Calculated properties

Crystal & Space group & Case & Method & Remark & Result \\
\hline
Mg$_{6}$TeS$_{5}$ & Cm & - & rVV10 & - & electron effective mass 0.24 m0 \\
Ru2CuPtO8 & Immm & -1.5% biaxial strain in the (100) plane, other dimensions held & DFT-LDA & - & N(E) within ~0.4 eV of E$_{F}$ 0.625 states/eV per atom \\
Fe$_{2}$BiSbO$_{8}$ & Immm & - & HSE06 hybrid DFT & not the ground state; doubtful: the cell and its end members may not have kept one structure & enthalpy of mixing ΔH$_{mix}$ from the Cmmm end members FeBiO$_{4}$ and FeSbO$_{4}$ 3.544 meV per atom \\
MgAgZn$_{2}$ & I4/mmm & - & HSE12 & - & N(E) within ~0.2 eV of E$_{F}$ 0.221 states/eV per atom; ⟨v$_{F}$⟩ 11.91 10⁵ m/s \\
Ga$_{4}$AlBAs$_{6}$ & P3m1 & fixed Ga$_{4}$AlBP$_{6}$ cell & MGGAC & - & theoretical smallest direct gap 1.027 eV \\
NiPt$_{2}$Au$_{9}$ & C2/m & +1.5% (001) biaxial strain & r2SCAN meta-GGA & - & lowest q = 0 optical phonon frequency ν$_{opt}$ (minus sign if imaginary) 43.09 1/cm \\
V$_{3}$Fe$_{5}$ & R32 & fixed Mn$_{3}$Fe$_{5}$ cell & DFT (PBEsol) & doubtful: two programs disagree under PBEsol & near-E$_{F}$ spin polarization -15.82 %; largest local magnetic moment (spin contribution) 0.510 μ_B \\
Au$_{2}$AgNiIn$_{2}$ & C2 & +2% (010) biaxial strain & PET-OMat-S (machine-learned potential) & - & energy relative to the unstrained structure 4.633 meV per atom; mean in-plane normal stress in the tension-positive convention 1.870 GPa \\
Ruddlesden-Popper Ba$_{2}$SnO$_{4}$ & I4/mmm & under uniaxial strain of +2% in the [110] direction & DFT (PBEsol) & without LO-TO splitting & highest optical phonon frequency at Γ 577 1/cm \\
Cu3PtNi2 & P3m1 & - & PBEsol+SOC & - & N(E) within ~0.2 eV of E$_{F}$ 0.935 states/eV per atom; largest local magnetic moment (spin contribution) 0.428 μ_B; maximum absolute site-resolved orbital moment m$_{orb}$ 0.042 μ_B \\
CoSn$_{2}$ & Fm-3m & - & r2SCAN meta-GGA & - & N(E) within ~0.2 eV of E$_{F}$ 0.559 states/eV per atom; ⟨v$_{F}$⟩ 5.903 10⁵ m/s \\
cubic perovskite CsMgCl3 & Pm-3m & - & DFT-LDA & - & Poisson's ratio from the Hill-averaged bulk and shear moduli 0.249; polycrystalline P-wave velocity 4.564 km/s; polycrystalline transverse sound velocity 2.637 km/s; elastic-constant Debye temperature T$_{D}$ 301.6 K \\
tetragonal Pt$_{2}$Si & - & - & AM05 & without LO-TO splitting & highest optical phonon frequency at Γ 349 1/cm \\
Zr$_{2}$RuVN$_{4}$ & P3m1 & - & MACE-MPA-0 (machine-learned potential) & - & lowest q = 0 optical phonon frequency ν$_{opt}$ (minus sign if imaginary) -53.42 1/cm \\
Sn$_{5}$Ge$_{4}$Si$_{3}$ & P3m1 & - & r2SCAN+SOC & - & mean atomic volume 26.9 Å³/atom \\
KCdSb & P4/nmm & - & PET-OMAD-S (machine-learned potential) & - & bulk modulus 23 GPa \\
H$_{4}$PF & P-43m & - & DFT-LDA & - & mean atomic volume 8.0 Å³/atom \\
Li$_{3}$ClI$_{2}$ & Imm2 & +1.5% (001) biaxial strain & HSE12s & - & theoretical smallest direct gap 5.313 eV \\
ScHfTi$_{2}$P$_{2}$ & I4mm & - & HSEsol & - & theoretical energy gap 0.00 eV \\
ZrNb$_{2}$AlC$_{2}$ & P6$_{3}$/mmc & - & PET-OMAD-S (machine-learned potential) & - & lowest q = 0 optical phonon frequency ν$_{opt}$ (minus sign if imaginary) 63.05 1/cm \\
KRbAl$_{2}$Te$_{4}$ & P2/m & - & r2SCAN meta-GGA & - & electron effective mass 0.67 m0 \\
PtSiS & Pca21 & - & DFT (PBEsol) & without LO-TO splitting & highest optical phonon frequency at Γ 442 1/cm \\
Zn$_{4}$TaNbN$_{6}$ & Cm & - & PET-OMat-S (machine-learned potential) & - & mean atomic volume 13.0 Å³/atom \\
SnTi$_{2}$O & Cmmm & - & PBEsol+DMFT & - & largest persistent d-electron local moment in the paramagnet 0.087 μ_B; maximum instantaneous local moment of a d shell 1.597 μ_B; effective mass enhancement 1.236 \\